Computed values

r²SCAN run on Na5AuBrCl3 (Cm) finished: mixing energy relative to Na5AuCl4 and Na5AuBr4 in the C2/m structure = 2.904 meV atom⁻¹